With PBEsol, we obtain for trigonal Ge1 Si2 [P-3m1, trigonal] (-1.2% equibiaxial strain in (0001)) a V/N of 20.6 Å^3/atom.
With r²SCAN, we obtain for orthorhombic Ge2 Hf1 Pt4 Si2 Zr2 [Immm, orthorhombic] a DOS within ~0.4 eV of E_F of 0.274 states/eV per atom, a Voigt–Reuss–Hill shear modulus of 84.90 GPa, a VRH Young's modulus of 221.8 GPa, a Poisson's ratio (Hill) of 0.306, a v_L (polycrystal) of 4.987 km/s and a v_t (polycrystal) of 2.637 km/s.
Calculations on monoclinic Ge4 O9 Pb1 [C2, monoclinic] with evGW@r2SCAN yield a calculated direct gap E_g,dir of 6.119 eV.
With HSE06, we obtain for trigonal C1 Sc2 [P-3m1, trigonal] ((0001) plane strained biaxially by -2.25%, remaining dimensions unchanged) a DOS within ~0.2 eV of E_F of 0.487 states/eV per atom, a mean carrier speed at the Fermi energy of 2.755 10⁵ m/s, an energy difference ΔE with respect to the unstrained lattice of 15.61 meV atom⁻¹ and a mean in-plane stress σ_∥ (positive = tensile) of -6.543 GPa.
Calculations on YPd5Se [P4/mmm] (+3% uniaxial strain along [001], other dimensions held) with r²SCAN yield an energy difference ΔE with respect to the unstrained lattice of 7.608 meV atom⁻¹ and a uniaxial stress (tension positive) of 4.588 GPa.
With PET-OMat-S (machine-learned potential), we obtain for monoclinic Ca1 Fe1 O1 Te1 [P21/m, monoclinic] ((001) plane strained biaxially by +2%, remaining dimensions unchanged) an energy difference ΔE with respect to the unstrained lattice of 7.443 meV atom⁻¹ and a mean in-plane stress σ_∥ (positive = tensile) of 2.545 GPa.
Calculations on monoclinic Br1 Na1 O2 [C2/c, monoclinic] with MACE-MPA-0 (machine-learned potential) yield a Voigt–Reuss–Hill shear modulus of 14.55 GPa, a VRH Young's modulus of 36.67 GPa, a Poisson's ratio (Hill) of 0.260, a v_L (polycrystal) of 3.670 km/s, a v_t (polycrystal) of 2.089 km/s and a θ_D from elastic constants of 269.9 K.
Calculations on orthorhombic Cu3 Pt1 [Pmm2, orthorhombic] with PBEsol yield a V/N of 12.5 Å^3/atom.